First-principles data

Calculations on the reaction Mg* + 2 HCl(g) + CO(g) → Mg vacancy holding 2 H + MgCl2(CO)(g) at a top Mg atom (originally bonded to 5 O) on adsorbate-free MgO(100) (1.41 nm² surface cell) with r2SCAN+rVV10 (remark: not checked against measurements) yield an overall reaction energy per atom removed of 0.58 eV. With rev-vdW-DF2//r2SCAN+rVV10, we obtain for the reaction Mg* + 2 F* + 2 CH4(g) → Mg vacancy + Mg(CH3)2(g) + 2 HF(g) at a top Mg atom (originally bonded to 5 F) on MgF2(110) (1.58 nm² cell) (remark: r2SCAN+rVV10 missed its lab check on which materials etch) an overall reaction energy per atom removed of 9.55 eV. With rev-vdW-DF2//r2SCAN+rVV10, we obtain for the reaction Mg* + 2 Cl* + TMEDA(g) → Mg vacancy + MgCl2(TMEDA)(g) (TMEDA = tetramethylethylenediamine) at a top Mg atom (originally bonded to 5 Cl) on MgCl2(10-14) slab (1.56 nm² surface cell) (remark: not checked against measurements) an overall reaction energy per atom removed of 0.89 eV. Calculations on the etch reaction HfF4(s) + pyridine(g) → HfF4(py)(g) (py = pyridine) of HfF4(s) [C2/c] with r2SCAN+rVV10 yield an overall reaction energy per atom removed of 1.53 eV. Calculations on the etch reaction NiCl2(s) + PEt3(g) → NiCl2(PEt3)(g) of bulk NiCl2 [R-3m] with RPBE//r2SCAN+rVV10 (remark: only r2SCAN+rVV10 has a lab check's verdict; a structure isn't fully relaxed; another spin state is close in energy) yield an overall reaction energy per atom removed of -0.52 eV. Calculations on the reaction Zr* + 4 F* + Hhfac(g) → Zr vacancy + ZrF3(hfac)(g) + HF(g) at a top Zr atom (originally bonded to already come out onto the surface, 6.4 Å from its site, and has 6 F) on fluorinated monoclinic ZrO2(-111), with 18.0 F per nm² (in a rebuilt form of the surface, 1.33 nm² cell) with ωB97M-V//r2SCAN+rVV10 (remark: r2SCAN+rVV10 missed its lab check on which materials etch; the surface has many rebuilt forms, and lower ones may exist; the surface is metastable, as it has a lower form) yield an overall reaction energy per atom removed of 2.41 eV. With HSE06-D3(BJ)//r2SCAN+rVV10, we obtain for the reaction Co* + 2 Cl* + CH3OH(g) → Co vacancy + CoCl(OCH3)(g) + HCl(g) at a top Co atom (originally bonded to 5 Cl) on CoCl2(10-14) slab (1.49 nm² surface cell) (remark: r2SCAN+rVV10 missed its lab check on which materials etch) an overall reaction energy per atom removed of 3.79 eV. With HSE06-D3(BJ)//r2SCAN+rVV10, we obtain for the reaction Al* + 3 F* + 2 PMe3(g) → Al vacancy + AlF3(PMe3)2(g) at a top Al atom (originally bonded to 3 F and 3 O) on fluorinated α-Al2O3(0001), θ(F) = 10.2 nm⁻² (reconstructed surface, 1.37 nm² cell) (remark: not checked against measurements; the starting site has a lower form; the surface has many rebuilt forms, and lower ones may exist) an overall reaction energy per atom removed of 2.24 eV. Calculations on the reaction Zr* + 4 F* + 2 Al(CH3)3(g) → Zr vacancy + ZrF2(CH3)2(g) + 2 AlF(CH3)2(g) at a top Zr atom (originally bonded to 6 F) on β-phase ZrF4(-111) (1.80 nm² surface cell) with RPBE//r2SCAN+rVV10 (remark: r2SCAN+rVV10 missed its lab check on which materials etch) yield an overall reaction energy per atom removed of 1.15 eV. With RPBE//r2SCAN+rVV10, we obtain for the reaction Ga* + 3 F* + 2 SiH4(g) → Ga vacancy + GaH2F(g) + 2 SiH3F(g) at a top Ga atom (originally bonded to 3 F and 2 O) on fluorinated β-Ga2O3 (010) surface with an F coverage of 11.6 nm⁻² (1.37 nm² surface cell) (remark: r2SCAN+rVV10 missed its lab check on which materials etch; the surface is metastable, as it has a lower form) an overall reaction energy per atom removed of 1.10 eV. With RPBE//r2SCAN+rVV10, we obtain for the reaction Li* + F* + H2(g) → Li vacancy + LiH(g) + HF(g) at a top Li atom (originally bonded to 5 F) on LiF(100) slab (1.18 nm² surface cell) (remark: r2SCAN+rVV10 missed its lab check on which materials etch) an overall reaction energy per atom removed of 5.33 eV. With RPBE//r2SCAN+rVV10, we obtain for the reaction Hf* + 4 F* + SiBr4(g) → Hf vacancy + HfF3Br(g) + SiFBr3(g) at a top Hf atom (originally bonded to 5 F and 1 O) on amorphous HfO2 with 6.7 F per nm² (1.19 nm² cell) (remark: r2SCAN+rVV10 missed its lab check on which materials etch; one patch of a glass that a learned potential made; the surface is metastable, as it has a lower form) an overall reaction energy per atom removed of 1.28 eV. With ωB97M-V//r2SCAN+rVV10, we obtain for the etch reaction AlF3(s) + 3 H(Me2amd)(g) → Al(Me2amd)3(g) + 3 HF(g) (Me2amd = N,N'-dimethylacetamidinate) of AlF3(s) [R-3c] (remark: only r2SCAN+rVV10 has a lab check's verdict) an overall reaction energy per atom removed of 4.20 eV. Calculations on the reaction La* + 3 F* + HI(g) → La vacancy + LaF2I(g) + HF(g) at a top La atom (originally bonded to 9 F) on LaF3(0001) (1.33 nm² cell) with HSE06-D3(BJ)//r2SCAN+rVV10 (remark: r2SCAN+rVV10 missed its lab check on which materials etch) yield an overall reaction energy per atom removed of 5.75 eV. Calculations on the reaction Sn* + 4 F* + Sn(acac)2(g) → Sn vacancy + SnF3(acac)(g) + SnF(acac)(g) at a top Sn atom (originally bonded to 5 O and 1 F) on fluorinated (110) face of rutile-phase SnO2 carrying 9.3 fluorine atoms per square nanometer (1.29 nm² surface cell) with ωB97M-V//r2SCAN+rVV10 (remark: r2SCAN+rVV10 missed its lab check on which materials etch; sensitive to the slab's thickness) yield an overall reaction energy per atom removed of 5.32 eV. With r2SCAN+rVV10, we obtain for the reaction In* + 3 F* + HBr(g) → In vacancy + InF2Br(g) + HF(g) at a top In atom (originally bonded to 3 O and 3 F) on surface-fluorinated bixbyite In2O3(111) (F coverage: 3.4 atoms/nm²) (1.78 nm² surface cell) (remark: this method missed its lab check on which materials etch) an overall reaction energy per atom removed of 5.76 eV.